orthorhombic NaO(110) (Cmce), 10.7 Å thick layer by r²SCAN → valence band maximum below the vacuum level 3.45 eV
orthorhombic La$_{2}$SnO$_{5}$ (Pbam) by GGA-PBEsol → calculated band-gap energy 2.20 eV
orthorhombic CsCNSe(100) (Pnma), 4.0 Å thick layer by GGA-PBEsol → surface energy σ 0.10 J m-2
Ca3Mg4 (P63/m), (0001) surface, 8.2 Å film by HSE → E$_{vac}$ − E$_{F}$ 3.33 eV
hexagonal LaZnSi (P6$_{3}$/mmc) by HSE → density of states within about 0.4 eV of the Fermi energy 0.484 states/eV per atom
tetragonal NbAu$_{2}$(001) (I4/mmm), 6.0 Å thick layer by HISS → calculated band-gap energy 0.00 eV
RuZnO4 (P2/c), (001) surface, 10.0 Å film by optPBE-vdW → density of states within about 0.2 eV of the Fermi energy 0.582 states/eV per atom
cubic Sc$_{4}$C$_{3}$ (I$\bar{4}$3d), point defect Rh$_\text{Sc}$, substituted fraction x = 1/16 by HSE → energy of substitution 2.30 eV